DFT results

HSE06@PBE gives Sn3S5Se [Cm, No. 8] (remark: doubtful: the k-points may have missed a band edge, or a crossing of bands) a computed smallest direct gap of 1.797 eV. PET-OMat-S (machine-learned potential) gives Fe5Co4Pd [P4/mmm, No. 123] (+1% biaxial strain in the (001) plane) a volume of 12.0 Å³/atom. DFT-PBEsol gives ScI3O9 [P6_3, No. 173] (remark: without LO-TO splitting) a highest zone-center phonon of 812 cm-1. DFT-PBE gives SnTiC2 [R-3m, No. 166] (at 1.5 GPa) a density of states within about 0.2 eV of the Fermi level of 0.227 states/eV per atom and a mean Fermi velocity of 5.173 10⁵ m/s. DFT-PBEsol gives GeSi2O6 [C222, No. 21] (+0.5% uniaxial strain along [010]) (remark: doubtful) a hole mass (harmonic mean over directions) of 3.056 m_e. DFT-PBE predicts that CsVAs2Te7 [C2] has a volume of 42.9 Å³/atom. MACE-MPA-0 (machine-learned potential) predicts that Fe7Pt8Ni [Cmmm, No. 65] (-3% biaxial strain in the (001) plane) has a volume of 13.6 Å³/atom. DFT-PBE gives ordered Cd0.5Zn0.5S [R3m, No. 160] a lattice constant a of 4.010 Å, a lattice constant c of 19.86 Å, a density of 4.356 g/cm³, a mean distance to the nearest neighbour of 2.409 Å, a shortest distance from Zn to its first shell of neighbours of 2.346 Å and a longest distance from Zn to its first shell of neighbours of 2.423 Å. PBE+D3(BJ) gives Tl2SbBi [P4/mmm, No. 123] a density of 10.39 g/cm³, a mean distance to the nearest neighbour of 3.345 Å, a lattice constant a of 4.730 Å, a lattice constant c of 5.282 Å and a mean distance from the Tl site to its 12 nearest neighbours of 3.478 Å. AM05 predicts that cubic perovskite CsGeCl3 has an electron effective mass of 0.16 m_e. DFT-PBEsol gives ScInN2 [R-3m] (-3.6% biaxial strain in the (0001) plane) a volume of 11.2 Å³/atom. DFT-PBE gives EuMn2Sb2 [P3m1] (at 6 GPa) a density of 7.158 g/cm³, a mean distance to the nearest neighbour of 2.688 Å and a mean distance from the Eu site to its 6 nearest neighbours of 3.117 Å.